Computed values

crystal; symmetry; functional; remark; ΔE_mix vs. I4/mmm SrRu2Ge2 and I4/mmm SrNi2Ge2 [meV/atom]
Sr2NiRu3Ge4; C222; HSE06; doubtful: the cell and its end members may not have kept one structure; -7.249